Computed values

alpha-Al2O3 (R-3c), pair made of Cl replacing O and Cl replacing O, charge +1, spin 1/2, about C1 symmetry, nucleus: O with 4 Al at 1.80 to 2.01 Å, 1.8 Å from the atom with the most spin by r2SCAN on HSE06 geometries (remark: this charge is never the stable one; in a test radical the isotropic part was over 25% off the all-electron value) -> ¹⁷O A_iso -57.6 MHz, anisotropic part b of the ¹⁷O hyperfine interaction (A∥ = a_iso + 2b) -5.17 MHz